DFT results

## cubic WN (space group No. 221), migration of the helium interstitial
RPBE on rescaled r²SCAN geometries results
remark: not checked against measurements; a lower path may have been missed
migration barrier for 3D diffusion without ZPE correction: 4.78 eV
E$_m$ for 3D diffusion (incl. r2SCAN ZPE): 4.74 eV

## monoclinic HfO$_2$, complex formed by aluminum incorporated on the hafnium sublattice and tantalum incorporated on the hafnium sublattice, charge -1, spin 1/2, about C1 symmetry, nucleus: Al with 6 O at 1.85 to 2.10 Å, part of the defect, 3.76 Å from the atom with the most spin
PBEsol on HSE06 geometries results
remark: the isotropic part lacks core polarization
²⁷Al isotropic hyperfine coupling constant: 4.05 MHz
²⁷Al anisotropic hyperfine constant b (A∥ = a + 2b): 0.44 MHz

## unpassivated GaAs(110) surface, etch step *Ga + *AsH2 + HCl(g) → *Ga-Cl + AsH3(g) (HCl turning AsH2 into AsH3; once the site has reacted with 2 HCl), 1.35 nm² cell
RPBE//r²SCAN+rVV10 results
remark: not checked against measurements; a better way to the gas may need less; a lower path may exist
largest forward energy span between any two states of the reaction profile, including desorption: 0.70 eV

## tetragonal ordered Ga$_{0.5}$Al$_{0.5}$Sb (space group No. 115), rhodium incorporated on the aluminum sublattice, an ordered alloy
r²SCAN+rVV10 with HSE06 band edges results
remark: spin-orbit coupling matters here, and is left out; less sure for a partly filled d or f shell; a lower state may be missing
ε(+1/0) − E$_v$: 0.42 eV
E$_c$ − ε(+1/0): 0.68 eV
ε(0/-1) − E$_v$: 0.72 eV
E$_c$ − ε(0/-1): 0.37 eV